1. monoclinic ZrO₂, Ca dopant on a Zr site (Ca_Zr), charge -1, spin 1/2, about C1 symmetry, nucleus: Zr with 7 O at 2.04 to 2.24 Å, 2.12 Å from the atom with the most spin: HSE06 (remark: this charge is never the stable one; the isotropic part is numerically unsure by about 3 MHz; the isotropic part lacks core polarization) smallest-magnitude principal value of the ⁹¹Zr hyperfine tensor 11.2 MHz, A(⁹¹Zr) principal value (middle in magnitude) 12.0 MHz, largest-magnitude principal value of the ⁹¹Zr hyperfine tensor 13.4 MHz